r²SCAN run on excess Ti atom in non-crystalline Si₃N₄, charge state +1, E_F at midgap, averaged over the lowest-energy site of each cell (remark: not checked against measurements; a learned potential made the glass; the guest binds to a flaw of the glass in some cells) finished: solution energy with bulk titanium as the reference state = -0.25 eV, incorporation energy relative to an isolated Ti atom = -4.90 eV
DD-PBE0 on r²SCAN geometries run on an extra Rh atom in amorphous TeO2, charge +3, Fermi level at mid-gap, mean over cells' lowest sites (remark: not checked against measurements; a learned potential made the glass) finished: incorporation energy relative to an isolated Rh atom = -3.31 eV
r²SCAN run on W2C (space group P-31m), Sn on W's site, rich limits set by the pure elements or spontaneous vacancies, ignoring other compounds (remark: not checked against measurements) finished: Sn impurity formation energy in the W-rich limit, referenced to bulk Sn = 3.34 eV, Sn impurity formation energy in the C-rich limit, referenced to bulk Sn = 3.30 eV
RPBE on r²SCAN geometries run on ruthenium (Ru) (space group P6₃/mmc, no. 194), substitutional Sc (remark: not checked against measurements) finished: E_sol(Sc) vs. bulk Sc = -0.25 eV
PBEsol on r²SCAN geometries run on titanium carbide (TiC) (space group Fm3̄m, no. 225), substitutional Be on the Ti site (remark: not checked against measurements) finished: solution energy of Be relative to bulk Be and bulk Ti = 5.06 eV
PBEsol on r²SCAN geometries run on single Co impurity atom in amorphous BN with sp² bonding, charge state +2, E_F at midgap, averaged over the lowest-energy site of each cell (remark: not checked against measurements; the glass is a bond-switching model; the glass settled further in some cells) finished: solution energy with bulk cobalt as the reference state = 2.87 eV, incorporation energy relative to an isolated Co atom = -2.95 eV
RPBE on r²SCAN geometries run on dimolybdenum nitride (Mo₂N) (space group I4₁/amd, no. 141), substitutional Mg on the Mo site (remark: not checked against measurements; the host's order may not be its lowest; the perfect host can distort, which makes this less sure; may not be converged with the cell's size) finished: solution energy of Mg relative to bulk Mg and bulk Mo = -0.87 eV
r²SCAN+rVV10 on r²SCAN geometries run on one W interstitial in FSG (SiOF) with 7% F, charge state +2, E_F at midgap, averaged over the lowest-energy site of each cell (remark: not checked against measurements; the glass is a bond-switching model) finished: solution energy with bulk tungsten as the reference state = 7.07 eV, incorporation energy relative to an isolated W atom = -1.28 eV
PBEsol on rescaled r²SCAN geometries run on OsAl (space group Pm3̄m, no. 221), P bound to the Al vacancy, P with 8 Os and 6 Al neighbors, including Al vacancy formation, chemical potentials from gaseous P2 for P and the pure element for Al (remark: not checked against measurements) finished: solution energy E_sol excluding zero-point energy = -1.13 eV, ZPE-corrected solution energy (ZPE from r2SCAN) = -1.11 eV
optB86b-vdW on r²SCAN geometries run on rhodium aluminide (RhAl) (space group Pm3̄m, no. 221), substitutional Bi on the Rh site (remark: not checked against measurements; may not be converged with the cell's size) finished: solution energy of Bi relative to bulk Bi and bulk Rh = 6.27 eV
PBEsol on r²SCAN geometries run on Ti3SiC2 (space group P63/mmc), interstitial Os (remark: not checked against measurements) finished: E_sol(Os) vs. bulk Os = 1.29 eV
optB86b-vdW on r²SCAN geometries run on Ti₂AlN (space group P6₃/mmc, no. 194), substitutional La on the Al site (remark: not checked against measurements) finished: solution energy of La relative to bulk La and bulk Al = 2.77 eV
PBEsol on r²SCAN geometries run on trinickel silicide (Ni₃Si) (space group Pm3̄m, no. 221), interstitial Ga (remark: not checked against measurements; it pushes an atom of Si off its site) finished: E_sol(Ga) vs. bulk Ga = 3.47 eV
PBEsol on r²SCAN geometries run on HfC (space group Fm-3m), Ta on Hf's site, rich limits set by the pure elements or spontaneous vacancies, ignoring other compounds (remark: not checked against measurements) finished: Ta impurity formation energy in the Hf-rich limit, referenced to bulk Ta = -0.53 eV, Ta impurity formation energy in the C-rich limit, referenced to bulk Ta = -1.75 eV
r²SCAN run on Mo₃Al (space group Pm3̄n, no. 223), substitutional Au on the Mo site, Δμ_i ≤ 0 and vacancy E_f ≥ 0 as the only bounds on the rich limits, no limits from other compounds (remark: not checked against measurements) finished: Au impurity formation energy in the Mo-rich limit, referenced to bulk Au = 1.83 eV, Au impurity formation energy in the Al-rich limit, referenced to bulk Au = 1.49 eV
optB86b-vdW on r²SCAN geometries run on dinickel silicide (Ni₂Si) (space group Pnma, no. 62), substitutional Ag on the Ni site, lowest-energy inequivalent site, rich limits bounded by the elemental phases or spontaneous vacancy formation, competing compounds not considered (remark: not checked against measurements) finished: Ag impurity formation energy in the Ni-rich limit, referenced to bulk Ag = 1.89 eV, Ag impurity formation energy in the Si-rich limit, referenced to bulk Ag = 1.09 eV